Simulation summary

| formula | functional | density [g/cm³] | E_coh [eV per atom] |
|---|---|---|---|
| wolframite-type scandium tantalate | r²SCAN | 6.89 | 7.37 |